The (010) surface of CsTlF2 in C2/m (8.3 Å film) was studied in r2SCAN meta-GGA, where its calculated smallest direct gap equals 4.369 eV. Within rev-vdW-DF2, LaPo in Fm-3m is found to have a volume of 36.6 Å³ per atom. Within N12, the (100) Ga2MgSiN4 surface in I-42m (9.1 Å film) is found to have a calculated smallest direct gap of 0.146 eV. Within HISS, V3C (vanadium carbide) in Pnma is found to have a calculated band gap of 0.00 eV. V substituting for Ti in ScTiNi in P-62m (1 in 9) was studied in r2SCAN meta-GGA, where its substitution energy equals 0.40 eV. Within SOGGA11, a mercury substitutional on indium (site 1 of 2) in intermetallic Zr5AgIn4 in P4/mmm (1 in 16) (remark: doubtful: it includes the strain energy of another functional's geometry) is found to have a substitution energy of 0.01 eV. intermetallic Co2Al3 in P-3m1 was studied in DFT-LDA, where its density of states within about 0.4 eV of the Fermi level equals 0.738 states/eV per atom. A neutral missing magnesium atom (site 1 of 2) in intermetallic Mg2Au in Pnma (24-atom cell, Mg-rich) was studied in HSE06 hybrid DFT (remark: doubtful: it includes the strain energy of another functional's geometry), where its formation energy equals 1.15 eV.